Computed values

crystal & space group & theory & remark & result \\
\hline
InAl4As4Sb & Imm2 & PET-OMAD-S (machine-learned potential) & without LO-TO splitting & highest zone-center phonon frequency 364 cm-1 \\
Ba2AlNbO6 & Fm-3m & Hartree-Fock & without LO-TO splitting & highest zone-center phonon frequency 826 cm-1 \\
orthorhombic NiB (nickel monoboride) & Cmcm & r2SCAN & - & transverse speed of sound in a polycrystal 4.070 km/s; elastic Debye temperature 680.4 K \\
trigonal Ge$_5$SnS$_4$Se$_2$ & P$\bar{3}$m1 & PBEsol & - & volume 20.6 Å³/atom \\